At the r2SCAN+rVV10 level, the reaction Ge-Se + H2S → Ge-SH + H-Se of one molecule with one Ge-Se bond in vitreous GeSe2 (single reaction site picked for a low TS: breaking bond 2.44 Å, first shell of attacked Ge 2 Se, first shell of leaving Se 2 Ge, angle at leaving atom 94°) (remark: a learned potential made the glass) shows a ZPE correction to the energy of the reactant complex (relative to the isolated molecule and pristine glass) of 0.07 eV.

According to r2SCAN+rVV10, the reaction Si-O + CH3OH → Si-OCH3 + H-O of one molecule with one Si-O bond in phosphosilicate glass with one P to eight Si (modelled as Si32P4O74) (at one 1.61 Å bond picked as typical, with the attacked Si bonded to 4 O, and the leaving O to 2 Si at an angle of 132° to the bond) (remark: the glass is a bond-switching model) has a ZPE correction to the energy of the reactant complex (relative to the isolated molecule and pristine glass) of 0.05 eV, a ΔE_ZPE at the TS (vs. free gas + empty glass) of 0.00 eV and a ΔE_ZPE for the reaction (starting from the free gas and the empty glass) of 0.06 eV.

According to r2SCAN+rVV10, the reaction Si-O + CH3OH → Si-OCH3 + H-O of one molecule with one Si-O bond in borophosphosilicate glass with a 3:2:14 molar ratio of boron to phosphorus to silicon (model composition Si28B6P4O75) (attack on Si bonded to 4 O, cleaving one typical 1.61 Å bond to O that bridges 2 Si at 137°) (remark: the glass is a bond-switching model) has a ZPE correction to the energy of the reactant complex (relative to the isolated molecule and pristine glass) of 0.12 eV and a ΔE_ZPE for the reaction (starting from the free gas and the empty glass) of 0.07 eV.

At the r2SCAN+rVV10 level, the reaction Si-O + CH3OH → Si-OCH3 + H-O of one molecule with one Si-O bond in amorphous SiO2 with one OH group per six Si atoms (Si36O75H6 model) (attack on Si bonded to 4 O, cleaving one typical 1.61 Å bond to O that bridges 2 Si at 156°) (remark: the glass is a bond-switching model) shows a ZPE correction to the energy of the reactant complex (relative to the isolated molecule and pristine glass) of 0.09 eV, a ΔE_ZPE at the TS (vs. free gas + empty glass) of -0.03 eV and a ΔE_ZPE for the reaction (starting from the free gas and the empty glass) of 0.07 eV.